DFT results

Crystal & Space group & Case & Method & Computed widest gap near the Fermi level [eV] & Computed gap between filled and empty levels [eV] \\
\hline
Pb2SnS2Te & P3m1 & neutral S interstitial, 36-atom cell & HSE12s & 0.949 & 0.949 \\